Computed values

* Sr2(O2)F2 [C2/m]: r²SCAN+rVV10 formation energy -3.20 eV per atom
* half-Heusler TiRhSb: r²SCANh formation energy -1.06 eV per atom
* vanadium [Im3̄m]: r2SCAN formation energy 0.00 eV per atom
* Ca₃AlAs₃ [Pnma]: HSE06 formation energy -1.19 eV per atom
* Sc₃TiO₆ [R3]: r2SCAN formation energy -3.63 eV per atom
* olivine-type Mn2SiS4 [Pnma]: r2SCAN formation energy -0.98 eV per atom
* nickelskutterudite (NiAs3) [Im-3]: r2SCAN formation energy -0.19 eV per atom
* ScSe₅ [Cmcm]: r2SCAN formation energy -0.69 eV per atom
* In₃VO₆ [R3̄]: r²SCANh formation energy -2.07 eV per atom
* Fe₃Ir₅ [Cmmm]: r2SCAN formation energy -0.12 eV per atom
* calcium carbide [I4/mmm]: r2SCAN formation energy -0.14 eV per atom [experiment: formation enthalpy = -59.8 kJ/mol (C11, 298 K)]
* Cs₂V₃O₈ [P4bm]: r²SCAN+U formation energy -2.47 eV per atom
* SrPaCl6 [R-3]: r²SCAN+rVV10 formation energy -2.50 eV per atom
* Sc₄TiN₅ [C2/m]: r2SCAN formation energy -2.14 eV per atom
* Ba3GaO5 [I4/mcm]: r2SCAN formation energy -2.52 eV per atom
* SbSiTe3 [R-3]: r²SCAN+rVV10 formation energy -0.14 eV per atom
* Ca2Zn3Pb6 [Cmcm]: r2SCAN formation energy -0.20 eV per atom
* Cd3Se2S [Cmc21]: r²SCAN+rVV10 formation energy -0.75 eV per atom
* lithium aluminate [I4̄2d]: r2SCAN formation energy -2.94 eV per atom [experiment: LiAlO2 (γ, P41212): formation enthalpy = -3.0799 eV/atom (298.15 K, solution calorimetry)]
* γ-LiFeO2 [I41/amd]: r2SCAN formation energy -1.91 eV per atom [experiment: LiFeO2 (cubic, Fm-3m): formation enthalpy = -769 kJ/mol (298 K)]
* CuCdGaS₃ [Cc]: HSE06+D3 formation energy -0.71 eV per atom
* BaNiGe2 [Cmcm]: r2SCAN formation energy -0.47 eV per atom
* SrRhGe2 [Cmcm]: r2SCAN formation energy -0.70 eV per atom
* TeSe [P3₁21]: r²SCAN+rVV10 formation energy -0.02 eV per atom
* Cd2ZnSe2S [Cmc21]: r²SCAN+rVV10 formation energy -0.79 eV per atom
* V2RuB2 [P4/mbm]: r2SCAN formation energy -0.67 eV per atom
* CaNiAs₂ [P2₁/m]: r2SCAN formation energy -0.78 eV per atom
* BiScSe₃ [Pnma]: rev-vdW-DF2 formation energy -1.04 eV per atom
* Sr₃Cu₂Sc₂O₅S₂ [I4/mmm]: r²SCAN+rVV10 formation energy -2.70 eV per atom
* MnFe₅Al₄ [Pmmm]: r2SCAN formation energy -0.17 eV per atom
* Sc2Ni3Si4 [Cmce]: r2SCAN formation energy -0.77 eV per atom
* C₂ONCl [P1̄]: rev-vdW-DF2 formation energy -0.08 eV per atom